| formula | space group | method | formation energy [eV per atom] |
|---|---|---|---|
| Th3Sb4 | I-43d | HSEsol | -1.2 |